Calculated properties

[harmonic transition-state theory on RPBE//rev-vdW-DF2] CH3CHCHC* → CH3CCHC* + H* on the Al-terminated Ni2Al3(10-11) surface: decadic logarithm of the forward rate coefficient in s⁻¹ at 200 °C = 1.7, decadic logarithm of the forward rate coefficient in s⁻¹ at 300 °C = 3.6, decadic logarithm of the forward rate coefficient in s⁻¹ at 400 °C = 4.9, base-10 logarithm of the per-site reverse rate constant in s⁻¹ at 300 °C and unit coverages = 3.4
[r²SCAN] non-crystalline In–Ga–Zn oxide with [In]:[Ga]:[Zn] = 1:4:1, Ga atom (bonded to 4 O; 3.84 Å from the defect) at interstitial H (charge -1; as H on metal; nearest metals Ga at 1.8 Å, In at 1.9 Å, Ga at 2.8 Å, Ga at 3.0 Å and Zn at 3.2 Å) (remark: not checked against measurements; a learned potential made the glass; usually not the lowest form at this charge; without the cell's charged background, about 0.2 eV higher per unit of positive charge; with the core hole its sign may differ): Ga 1s binding energy shift without final-state effects, relative to the Ga average in the defect-free film = -0.72 eV, initial-state Ga 1s core-level binding energy shift relative to the same atom in the defect-free structure = -0.27 eV
[r²SCAN ΔSCF] hexagonal GaN, As_N-Be_i complex, charge +2, atom: Ga with 3 N at 1.89 to 2.02 Å, 1 As at 2.26 Å and 1 Be at 2.58 Å, 2.3 Å from the defect (remark: such values missed their lab check, which had only other elements): Ga 2p core-level shift relative to the perfect crystal = 0.88 eV, initial-state contribution to the Ga 2p core-level shift relative to the perfect crystal = 1.16 eV, final-state contribution to the Ga 2p core-level shift relative to the perfect crystal = -0.28 eV
[r²SCAN] Ga- and V-codoped o-ZrO2 (Pca2₁), Ga at 3.12% and V at 3.12% of the cation sublattice, zero stress, one Zr30GaVO64 special quasirandom structure (SQS) (remark: not checked against measurements): a = 5.310 Å, lattice parameter b = 5.059 Å, lattice parameter c = 5.087 Å
[r²SCAN] non-crystalline In–Ga–Zn oxide with [In]:[Ga]:[Zn] = 2:3:1, O atom (bonded to 1 In and 2 Ga; 3.91 Å from the defect) at interstitial H (charge +1; as a hydroxyl; nearest metals Zn at 2.3 Å, Ga at 2.6 Å, In at 2.6 Å, In at 2.7 Å and Ga at 2.9 Å) (remark: such values missed their lab check; a learned potential made the glass): oxygen-17 quadrupolar coupling C_Q = 5.95 MHz, asymmetry parameter η of the electric field gradient tensor = 0.60
[r²SCAN+rVV10] F2 adsorbed on the clean β-Si3N4(0001) surface, coverage 0.67 per nm², reacted: split into 2 × F (on Si), 1 F-F bond opened (remark: the surface is metastable, as it has a lower form): closest bonding distance of adsorbate F to surface Si = 1.57 Å
[transition-state theory with Eckart tunneling on ωB97M-V//ωB97X-D3(BJ)] protolytic elimination of HCl from MoCl3I2 + HI to form MoCl2I3 in the gas phase (remark: this method missed its lab check on rates): log10 of the high-pressure-limit rate constant (cm³ molecule⁻¹ s⁻¹) at 100 °C = -19.4, log10 of the high-pressure-limit rate constant (cm³ molecule⁻¹ s⁻¹) at 200 °C = -18.3, log10 of the high-pressure-limit rate constant (cm³ molecule⁻¹ s⁻¹) at 300 °C = -17.5, log10 of the high-pressure-limit rate constant (cm³ molecule⁻¹ s⁻¹) at 400 °C = -16.9
[binary-encounter-Bethe (BEB) theory on G0W0 levels//ωB97X-D3(BJ)] gaseous Fe(OAc)2, name: bis(acetato)iron (remark: not checked against measurements): total electron ionization cross section at 70 eV = 18.3 Å², total electron ionization cross section at 100 eV = 18.8 Å², total electron ionization cross section at 200 eV = 16.2 Å², total electron ionization cross section at 500 eV = 10.3 Å², total electron ionization cross section at 1000 eV = 6.43 Å²
[r²SCAN+rVV10//rev-vdW-DF2] reaction Al(EtCp)Cl2* → Al(EtCp)Cl* + Cl* on Al/Co-terminated CoAl(110) (remark: the same calculation in rev-vdW-DF2 missed its lab check; an adsorbate's ring lies on the surface, and has nearly left its metal; the slab's lower magnetic state isn't used): activation barrier relative to the adsorbed reactant = 0.09 eV
[r²SCAN on r²SCAN+rVV10 geometries] Ta2O5 glass, reaction Ta-O + CH3OH → Ta-OCH3 + H-O of one molecule with one Ta-O bond, lowest among the bonds of this kind examined (remark: barely checked against measurements; a learned potential made the glass; probably about 0.2 eV too low, to judge by coupled cluster on molecules; the search is unsure in glasses with a metal; the attacked bond doesn't fully break): TS energy (relative to the isolated molecule and bare glass) = 0.54 eV
[rev-vdW-DF2] α-cristobalite SiO2(101) with 4.9 single silanols per nm², band of the Si-O stretch of O bonded to Hf and Si (mixed with the Hf-O stretch of O bonded to Hf and Si; one mode per cell) at the reacting site before the step O-HfCl3* + H → O-HfCl2* + HCl (earlier: HfCl4 binds at O-H and loses Cl as HCl), 1.6 nm² cell (remark: not checked against measurements): infrared band strength per cell for out-of-plane polarisation = 320 km/mol
[rev-vdW-DF2] (0001) face of bare cobalt, ordered monolayer of the phosphonic acid C6H6F9O3P (R-PO(OH)2 → RPO3H* + ½ H2, R = 1H,1H,2H,2H-perfluorohexyl), grafting density 3.81 molecules/nm², 2 per simulation cell (remark: this kind of calculation missed its lab check): adlayer thickness from the outermost atom of the uncoated surface to that of the adsorbates, disregarding hydrogen = 10.6 Å
[PBEsol on HSE06 geometries] A-La2O3, Si_La-Va_O complex, charge +2, spin 1/2, on the O site with 6 La at a mean 2.73 Å, about Cs symmetry, nucleus: Si with 4 O at 1.65 to 1.68 Å, part of the defect, 6.0 Å from the atom with the most spin (remark: the isotropic part lacks core polarization): isotropic hyperfine interaction with the ²⁹Si nucleus = 0.96 MHz, anisotropic ²⁹Si hyperfine constant b (A∥ = a + 2b) = -0.20 MHz
[TASK] an O vacancy near the interface of Si4O5N2 on Si(001), 4.8 Å into the amorphous Si4O5N2 from interface 2, at a site bonded to 2 Si (remark: one site in one model; shallow levels aren't counted): single stable charge state over the full range of E_F in the Si gap = 0.00 e
[HSE06 on r²SCAN geometries] a-Ga-Zn-O (cation ratio Ga:Zn = 2:1), Ga atom (bonded to 4 O and 1 H; to 4 O without the defect; 1.69 Å from the defect) at interstitial H (charge -1; as H on metal; nearest metals Zn at 1.7 Å, Ga at 1.7 Å, Ga at 2.8 Å, Ga at 3.0 Å and Ga at 3.4 Å) (remark: such values missed their lab check; a learned potential made the glass; usually not the lowest form at this charge): ⁷¹Ga quadrupolar coupling constant C_Q = 14.6 MHz
[transition-state theory on r²SCAN+rVV10 with PBEsol's prefactor] one Ir adatom on the Ti(0001) surface biaxially compressed by 3% (remark: not checked against measurements; probably depends on the cell's size; the clean slab's structure differs between functionals): hop frequency per pathway in the easiest direction at 25 °C = 2.7e+07 s⁻¹, hop frequency per pathway in the easiest direction at 100 °C = 2.6e+08 s⁻¹, hop frequency per pathway in the easiest direction at 250 °C = 3.4e+09 s⁻¹, hop frequency per pathway in the easiest direction at 400 °C = 1.4e+10 s⁻¹